Calculated properties

Task: estimate the r2SCAN+rVV10 result for the etch step (*O)SiF3 + H2O(g) → *OH + SiF3(OH)(g) (H2O breaking the last Si-O back bond; once the site has reacted with 1 HF) on fluorine-terminated (0001) surface of α-quartz SiO₂ (9.7 F atoms per nm²) (lateral cell size: 1.44 nm²) (remark: one edge is a state of the slab's back).
Answer: calculated energy gap Eg of the thin slab with its surface states prior to the reaction 6.56 eV, calculated band gap of the thin slab at the transition state, including surface states 6.46 eV and calculated Eg (thin slab with surface states, after the step, any gaseous product desorbed) 6.25 eV

Q: What does HSE06 (relaxed in HSE06) give for an O vacancy in amorphous In-Sn oxide (In:Sn = 5:1) (mean over sites) (remark: a learned potential made the glass; not checked against measurements)?
A: The lowest vacancy hopping barrier for a single hop in the +2 charge state is 0.71 eV.

Q: What does TASK on r2SCAN+rVV10 geometries give for a parallel-plate capacitor of wurtzite-type Al₀.₈₆B₀.₁₄N(0001) with both Rh(111) plates grounded (thickness 8 cation planes, cation-ordered alloy (zigzag chains of the less abundant cation), fcc-Rh strained in plane to the ferroelectric, atomically sharp interfaces, monodomain) (remark: not checked against measurements)?
A: The electric field in the film perpendicular to the interfaces (positive in the polarisation direction) is -5.8 MV/cm.

Q: What does DFT-r2SCAN give for a Zn atom (bonded to 4 O; 3.68 Å from the defect) at an O vacancy (charge 0; the missing O was bonded to 3 Ga; nearest metals Ga at 1.6 Å, Ga at 1.7 Å, Ga at 2.4 Å, Zn at 3.0 Å and Zn at 3.4 Å) in amorphous Ga-Zn oxide (Ga:Zn = 1:1) (remark: such values missed their lab check; a learned potential made the glass; the sign means little, as η is near 1)?
A: The electric quadrupole interaction constant C_Q(⁶⁷Zn) is 28.4 MHz and the ηQ is 0.95.